Computed values

rhombohedral dibismuth tritelluride (Bi2Te3) in R-3m, No. 166, biaxially strained by -0.75% in the (0001) plane
functional: DFT (LDA)
remark: doubtful: the gap is so narrow that the bands may be inverted
directionally averaged hole effective mass (harmonic mean): 0.055 m0
measured: unstrained Bi2Te3 (R-3m): hole mass 0.21 m_e (300 K)